Calculated properties

We ran r2SCAN, at 300 K with vibrations on ScIr(BO3)2 (space group R-3) and found that its vibrationally corrected r²SCAN volume at 300 K is 9.72 A^3/atom.
We ran the Boltzmann equation for a metal (on r2SCAN's electron-phonon coupling, with PBEsol's spin-orbit correction) on Na4AgAu (space group P4/mcc) (spin-orbit: if heavy) and found that its r2SCAN electron-phonon resistivity at 300 K, SOC-corrected where applicable is 5.79 μΩ cm, its r2SCAN electron-phonon resistivity at 300 K in the lowest-resistivity direction, including any SOC correction is 2.75 μΩ cm, its r2SCAN electrical resistivity anisotropy ratio (max/min, including any SOC correction) is 4.70, its conduction-electron mean free path at 300 K calculated with r2SCAN plus any correction for spin-orbit interaction is 26.5 nm and its Drude scattering time τ at 300 K is 26.6 fs.
We ran DFT (r2SCAN) on ScTi2Ru3 (space group P-3m1) and found that its V/N is 15 A^3/atom.
We ran r2SCAN with independent particles and HSE06's gap, at long wavelengths on GaN3 (space group C2/c) and found that its zero-frequency birefringence at the independent-particle level is 0.755 and its static refractive index in the independent-particle approximation is 2.28.
We ran Eliashberg theory (on r2SCAN's linear response, with PBEsol's spin-orbit correction) on ordered Hf0.5Zr0.5N (space group R-3m) (spin-orbit: if heavy) and found that its intrinsic coherence length ξ_0 (r²SCAN, SOC-corrected where applicable) is 52 nm, its r2SCAN pairing gap variation over the Fermi surface, with spin-orbit correction if any is 47 % and its λ × mean-squared phonon energy from r2SCAN (SOC correction included, if any) is 1164 meV².
We ran Boltzmann equation in the hybrid HSE06, with Al's mass set to 52 on BeAl2S4 (space group Fd-3m) (temperature: 300, mass of: Al, mass: 52.0) and found that its average κ_L at 300 K (HSE06 BTE, one element's mass modified) is 12.58 W/(m·K), its largest principal value of the HSE06 BTE lattice thermal conductivity tensor at 300 K after mass substitution on one element is 12.58 W/(m·K), its HSE06 Boltzmann-transport lattice thermal conductivity κ_l along the poorest-conducting direction at 300 K after mass substitution on one element is 12.58 W/(m·K), its lattice thermal conductivity anisotropy ratio κ_max/κ_min at 300 K (BTE, HSE06, one element's mass changed) is 1.00, its mean lattice thermal conductivity κ_l at 300 K from HSE06 Boltzmann transport, with all elements monoisotopic and one assigned a different mass is 12.66 W/(m·K) and its mean relative phonon linewidth at 300 K (BTE, HSE06, one element's mass changed) is 0.96 %.
We ran Boltzmann equation in r2SCAN on Ag2SiTe3 (space group Cc) (temperature: 300) and found that its mean phonon Γ/ω at 300 K (r2SCAN BTE) is 8.68 %.
When Ruddlesden–Popper Ba3Zr2O7 is calculated with DFT (r2SCAN), the magnetization M is 0.0 μB/atom.
We ran r2SCAN+rVV10 on Cu2SeS3 (space group P21) and found that its reflectance difference between polarizations at 633 nm is 0 points and its red-green coordinate a* minus yellow-blue coordinate b* is 10.
We ran DFT (r2SCAN) on Rh3Sn2Bi(0001) (space group P6/mmm) and found that its γ_surf is 1.3 J/m2.
We ran TASK on MoSeS (space group P-3m1) and found that its computed difference between the minimum direct gap and the fundamental gap with the TASK functional is 0.66 eV.
We ran DFT (r2SCAN) on NdZn5 (space group P6/mmm) and found that its bulk modulus K is 87 GPa.